Relaxed structures from a DFT study of BCl3 adsorbed on bare Si(111), with adatoms and rest atoms (2×2)

They can include metastable forms and reference structures, such as a clean host or a free molecule. Learned potentials proposed many of the starting structures, and made any amorphous part.

A slab (BCl3H12Si75), relaxed in r2SCAN+rVV10 with the first 36 atoms held:
91
Lattice="13.3149 0 0 -6.6574 11.531 0 0 0 31" pbc="T T F"
H 2.221 0.004 5
H 8.894 0.004 5.002
H 5.543 1.939 5.002
H 12.199 1.91 5.002
H 2.236 3.848 5.002
H 8.879 3.847 5
H -1.115 5.782 5.002
H 5.541 5.754 5.002
H -4.421 7.691 5.002
H 2.221 7.691 5
H -1.116 9.598 5.002
H 5.543 9.626 5.002
Si 2.219 0 6.497
Si 8.877 0 6.497
Si -1.11 1.922 6.497
Si 5.548 1.922 6.497
Si 2.219 3.844 6.497
Si 8.877 3.844 6.497
Si -1.11 5.766 6.497
Si 5.548 5.766 6.497
Si -4.438 7.687 6.497
Si 2.219 7.687 6.497
Si -1.11 9.609 6.497
Si 5.548 9.609 6.497
Si 0 0 7.282
Si 6.657 0 7.282
Si 3.329 1.922 7.282
Si 9.986 1.922 7.282
Si 0 3.844 7.282
Si 6.657 3.844 7.282
Si -3.329 5.766 7.282
Si 3.329 5.766 7.282
Si 0 7.687 7.282
Si 6.657 7.687 7.282
Si -3.329 9.609 7.282
Si 3.329 9.609 7.282
Si 0.061 0.005 9.614
Si 6.657 0.03 9.647
Si 3.317 1.847 9.637
Si 9.966 2.013 9.645
Si -0.022 3.832 9.644
Si 6.732 3.839 9.619
Si 9.978 5.742 9.649
Si 3.32 5.826 9.607
Si -0.006 7.689 9.634
Si -3.328 9.622 9.643
Si 3.319 9.555 9.607
Si 6.638 7.675 9.671
Si 11.093 0.015 10.068
Si 4.447 3.84 10.066
Si 1.118 5.738 10.37
Si -2.248 7.682 10.369
Si 1.115 9.639 10.37
Si 7.76 9.6 10.442
Si 1.111 1.937 10.478
Si 7.772 1.919 10.531
Si 7.76 5.767 10.485
Si -2.188 11.499 10.543
Si -2.195 3.877 10.584
Si 4.426 7.691 10.558
Si 11.097 0.04 12.339
Si 4.467 3.84 12.336
Si 1.142 5.778 12.703
Si -2.208 7.689 12.689
Si 1.154 9.622 12.702
Si 7.718 9.611 12.811
Si 1.133 1.894 12.877
Si 7.867 2.092 12.946
Si 7.786 5.651 12.863
Si -2.268 3.935 13.03
Si 4.278 7.689 13.009
Si -2.134 11.467 12.976
Si 8.992 0.034 13.416
Si 2.363 3.864 13.422
Si 12.128 1.843 13.48
Si 5.524 2.053 13.479
Si 5.48 5.666 13.479
Si 8.864 7.663 13.537
Si 5.438 9.734 13.494
Si -4.409 11.484 13.588
Si -0.988 5.924 13.668
Si 2.001 7.697 13.688
Si -0.971 9.434 13.673
Si 8.895 3.916 14.023
Si 11.074 0.014 14.761
Si 4.436 3.859 14.759
Si 0.008 7.67 15.364
B 8.697 7.658 15.541
Cl -4.514 11.429 15.676
Cl 7.074 7.701 16.226
Cl -3.263 7.586 16.634

A slab (BCl3H12Si75), relaxed in r2SCAN+rVV10 with the first 36 atoms held:
91
Lattice="13.3149 0 0 -6.6574 11.531 0 0 0 31" pbc="T T F"
H 2.221 0.004 5
H 8.894 0.004 5.002
H 5.543 1.939 5.002
H 12.199 1.91 5.002
H 2.236 3.848 5.002
H 8.879 3.847 5
H -1.115 5.782 5.002
H 5.541 5.754 5.002
H -4.421 7.691 5.002
H 2.221 7.691 5
H -1.116 9.598 5.002
H 5.543 9.626 5.002
Si 2.219 0 6.497
Si 8.877 0 6.497
Si -1.11 1.922 6.497
Si 5.548 1.922 6.497
Si 2.219 3.844 6.497
Si 8.877 3.844 6.497
Si -1.11 5.766 6.497
Si 5.548 5.766 6.497
Si -4.438 7.687 6.497
Si 2.219 7.687 6.497
Si -1.11 9.609 6.497
Si 5.548 9.609 6.497
Si 0 0 7.282
Si 6.657 0 7.282
Si 3.329 1.922 7.282
Si 9.986 1.922 7.282
Si 0 3.844 7.282
Si 6.657 3.844 7.282
Si -3.329 5.766 7.282
Si 3.329 5.766 7.282
Si 0 7.687 7.282
Si 6.657 7.687 7.282
Si -3.329 9.609 7.282
Si 3.329 9.609 7.282
Si 0.075 0.009 9.618
Si 6.643 0.033 9.646
Si 3.308 1.838 9.643
Si 9.966 2.008 9.643
Si -0.014 3.812 9.646
Si 6.732 3.837 9.618
Si 3.322 5.82 9.604
Si -0.008 7.689 9.628
Si 3.322 9.557 9.604
Si 9.976 5.743 9.65
Si 6.648 7.688 9.673
Si -3.338 9.634 9.65
Si 11.104 0.014 10.062
Si 4.446 3.831 10.063
Si 1.111 5.736 10.346
Si 1.11 9.641 10.347
Si -2.247 7.689 10.362
Si 1.115 1.931 10.528
Si 7.772 1.915 10.527
Si 7.755 5.767 10.482
Si 4.431 7.688 10.543
Si 7.756 9.61 10.481
Si -2.192 3.875 10.571
Si -2.192 11.502 10.571
Si 11.103 0.041 12.332
Si 4.447 3.81 12.333
Si 1.154 5.733 12.67
Si -2.236 7.69 12.683
Si 1.154 9.645 12.67
Si 1.199 1.763 12.943
Si 7.854 2.083 12.942
Si 7.786 5.652 12.858
Si -5.53 9.726 12.856
Si 11.019 3.876 13.016
Si 4.33 7.69 12.989
Si -2.296 11.502 13.015
Si 9.004 0.04 13.425
Si 2.347 3.807 13.425
Si 12.168 1.827 13.467
Si 5.509 2.021 13.468
Si 5.479 5.645 13.473
Si 8.825 7.69 13.515
Si 5.478 9.735 13.47
Si -1.009 5.877 13.589
Si 2.03 7.689 13.586
Si -1.009 9.501 13.592
Si 8.879 3.907 14.029
Si -4.435 11.469 14.029
Si 11.091 0 14.737
Si 4.435 3.848 14.738
Si 0.004 7.686 15.008
B 8.689 7.683 15.517
Cl 7.077 7.732 16.227
Cl -3.253 7.623 16.594
Cl 0.203 7.68 17.065

A slab (H12Si75), relaxed in r2SCAN+rVV10 with the first 36 atoms held:
87
Lattice="13.3149 0 0 -6.6574 11.531 0 0 0 27" pbc="T T F"
H 2.221 0.004 5
H 8.894 0.004 5.002
H 5.543 1.939 5.002
H 12.199 1.91 5.002
H 2.236 3.848 5.002
H 8.879 3.847 5
H -1.115 5.782 5.002
H 5.541 5.754 5.002
H -4.421 7.691 5.002
H 2.221 7.691 5
H -1.116 9.598 5.002
H 5.543 9.626 5.002
Si 2.219 0 6.497
Si 8.877 0 6.497
Si -1.11 1.922 6.497
Si 5.548 1.922 6.497
Si 2.219 3.844 6.497
Si 8.877 3.844 6.497
Si -1.11 5.766 6.497
Si 5.548 5.766 6.497
Si -4.438 7.687 6.497
Si 2.219 7.687 6.497
Si -1.11 9.609 6.497
Si 5.548 9.609 6.497
Si 0 0 7.282
Si 6.657 0 7.282
Si 3.329 1.922 7.282
Si 9.986 1.922 7.282
Si 0 3.844 7.282
Si 6.657 3.844 7.282
Si -3.329 5.766 7.282
Si 3.329 5.766 7.282
Si 0 7.687 7.282
Si 6.657 7.687 7.282
Si -3.329 9.609 7.282
Si 3.329 9.609 7.282
Si 0.072 0.011 9.615
Si 6.64 0.035 9.645
Si 3.304 1.843 9.638
Si 9.961 2.004 9.638
Si -0.017 3.813 9.645
Si 6.729 3.836 9.614
Si 3.329 5.821 9.604
Si 0.008 7.689 9.623
Si 3.329 9.557 9.604
Si 9.971 5.74 9.655
Si 6.652 7.689 9.686
Si -3.343 9.638 9.655
Si 11.104 0.018 10.06
Si 4.447 3.829 10.061
Si 1.117 5.735 10.337
Si -2.239 7.689 10.334
Si 1.117 9.643 10.337
Si 1.109 1.931 10.52
Si 7.767 1.917 10.519
Si 7.758 5.768 10.5
Si 7.759 9.61 10.502
Si -2.198 3.87 10.557
Si 4.432 7.689 10.551
Si -2.198 11.509 10.557
Si 11.126 0.036 12.331
Si 4.466 3.824 12.331
Si 1.173 5.719 12.668
Si -2.236 7.693 12.664
Si 1.174 9.667 12.667
Si 1.193 1.768 12.928
Si 7.85 2.085 12.927
Si 7.769 5.61 12.897
Si -5.547 9.773 12.9
Si 11.01 3.865 12.993
Si 4.313 7.692 13
Si -2.305 11.519 12.993
Si 8.8 7.691 13.069
Si 9.015 0.059 13.402
Si 2.357 3.796 13.405
Si 12.171 1.826 13.458
Si 5.512 2.028 13.454
Si 5.461 5.642 13.493
Si -1.013 5.862 13.516
Si -1.011 9.521 13.517
Si 5.46 9.742 13.494
Si 2.002 7.693 13.572
Si 8.89 3.876 14.05
Si -4.425 11.508 14.051
Si 11.074 0.023 14.755
Si 4.418 3.829 14.755
Si -0.106 7.69 14.931
